DFT results

| crystal | space group | method | volume [Å³/atom] |
|---|---|---|---|
| hexagonal CaHgAs | P-62m, No. 189 | PET-MAD-S 1.6 (machine-learned potential) | 24.0 |
| maslovite (PtBiTe) | - | PBE | 25.7 |
| Mg4SiGe | P4/mmm | PBE | 21.7 |
| monoclinic W3MoTe7Se | Pm, No. 6 | PBE+D3(BJ) | 24.1 |
| tetragonal MoGeSi | I4mm, No. 107 | PBE | 14.5 |
| trigonal CdZnO2 | P3m1, No. 156 | SevenNet-l3i5 (machine-learned potential) | 14.7 |
| wolframite-type scandium tantalate | - | r2SCAN | 11.7 |
| GaBAs2 | R3m | PET-OMat-S (machine-learned potential) | 18.7 |